Calculated properties

Within PBEsol ΔSCF on r²SCAN+rVV10 geometries, a C atom (in C6H5S; bonded to 2 C and S, and to Co of the surface) of reacted PhSH (split into C6H5S (on Co) and H (on Co)) on bare Co(0001) (coverage 1.19 per nm²) (remark: its lab check passed, but had no case like this; other products may be lower) is found to have a core-level C 1s binding energy (from the Fermi level, calibrated to one measured line) of 284.74 eV.

A C atom (in C2H6Al; bonded to 3 H and Al; one of 2 alike) of reacted AlMe3 (split into C2H6AlCl (with Cl from the slab, with no bond to the surface) and CH3 (on Si)) on Cl/Si(100)-(2×1) (1 ML, one Cl per dimer atom) (adsorbate coverage of 0.85 per nm²) was studied in HSE06 ΔSCF on r²SCAN+rVV10 geometries (remark: its lab check passed, but had no case like this; other products may be lower), where its core-level C 1s binding energy (from the vacuum level of the adsorbate-free surface, calibrated to one measured line) equals 288.90 eV.

A C atom (in C4H10Al; bonded to 3 H and C; 1.5 Å above the adsorbate-free surface's top heavy atom) of the adsorbed product of the step O-H* + AlEt3 → O-AlEt2* + C2H6 on (101) surface of α-cristobalite SiO₂ with a single-silanol density of 4.9 nm⁻² (adsorbate coverage of 0.61 per nm²) was studied in HSE06 ΔSCF on r²SCAN+rVV10 geometries (remark: its lab check passed, but had no case like this; the product may have lower forms), where its core-level C 1s binding energy (from the vacuum level of the adsorbate-free surface, calibrated to one measured line) equals 289.48 eV.

Within PBEsol ΔSCF on r²SCAN+rVV10 geometries, a C atom (bonded to 3 H and C; 0.5 Å above the adsorbate-free surface's top heavy atom; one of 3 alike) of intact adsorbed Si(OEt)4 on bare a-InGaZnO₄ surface (adsorbate coverage of 0.86 per nm²) (remark: its lab check passed, but had no case like this; one small patch, and a learned potential made the glass; at best metastable, as a reacted form is lower) is found to have a core-level C 1s binding energy (from the vacuum level of the adsorbate-free surface, calibrated to one measured line) of 290.09 eV.